Computed values

Q: What does r²SCAN give for Y6Pd2LiAg3 in I4mm?
A: The formation energy is -0.5 eV per atom.